Computed values

| Compound | Symmetry | Method | Remark | ZnRh2O4–CdRh2O4 mixing energy (Fd-3m endmembers as reference) [meV/atom] |
|---|---|---|---|---|
| Rh4CdZnO8 | F-43m | LDA | doubtful: it includes the strain energy of another functional's geometry | 14.45 |